First-principles data

When half-Heusler titanium cobalt antimonide (biaxially strained by +0.8% in the (001) plane) is calculated with DFT (PBEsol), the ΔE vs. the undeformed cell is 1.873 meV/atom and the average in-plane stress (tensile positive) is 2.472 GPa.